r²SCAN gives In3NiRh2Y3 (P-62m) a permittivity at 633 nm (ε1) of 1.7 and a permittivity at 633 nm (ε2) of 16. r²SCAN predicts that Ta12W (R-3m) has a mean interband ε2 from 800 to 2500 nm of 44. r²SCAN gives NbTiZn (C2/m) a mean Bader charge (Ti) of 0.83 e, a mean Bader charge (Nb) of -0.11 e and a mean Bader charge (Zn) of -0.72 e. r²SCAN predicts that La3Rh8Sn (R3m) has an electrons per atom (filled shells, La 5d) of 2.3, a band centre from the Fermi level (filled shells, La 5d) of -2.52 eV, an electrons per atom (filled shells, La 4f) of 0.2, a band centre from the Fermi level (filled shells, La 4f) of -1.66 eV, an electrons per atom (filled shells, Rh 4d) of 8.2 and a band centre from the Fermi level (filled shells, Rh 4d) of -2.21 eV. r²SCAN predicts that Al2LaY3 (Pmc2_1) has a volume of 27.8 Å³ per atom. r²SCAN with spin–orbit coupling predicts that C15H15NO4S (P-1) has a valence spin splitting of 0.00 meV, a valence spin splitting coefficient α of 0.00 eV Å, a conduction spin splitting of 0.00 meV and a conduction spin splitting coefficient α of 0.00 eV Å. r²SCAN+rVV10 gives HgI2InRb (C2/m) a field gradient Vzz (Rb) of -2.01 ×10²¹ V/m², a field gradient's asymmetry (Rb) of 0.76, a quadrupole coupling size (Rb) of 6.49 MHz, a highest NQR line (Rb) of 3.54 MHz, a field gradient Vzz (In) of 4.29 ×10²¹ V/m² and a field gradient's asymmetry (In) of 0.95. r²SCAN gives Ge4Pd3SnSr2 (P-4m2) a width of hyperbolic range of 0.00 eV and a mean interband ε2 from 800 to 2500 nm of 34. r²SCAN gives InPd6Zr (P4/mmm) a formation energy of -0.70 eV per atom. r²SCAN with spin–orbit coupling predicts that As3H2NaO9 (P-1) has a valence spin splitting of 0.00 meV, a valence spin splitting coefficient α of 0.00 eV Å, a conduction spin splitting of 0.00 meV and a conduction spin splitting coefficient α of 0.00 eV Å. r²SCAN predicts that Ge4Pt3TiY2 (P-4m2) has an interband ε2 (3 eV) of 12 and an interband ε2 (5 eV) of 8.5. r²SCAN gives BaMgSn (P6_3/mmc) a formation energy of -0.61 eV per atom.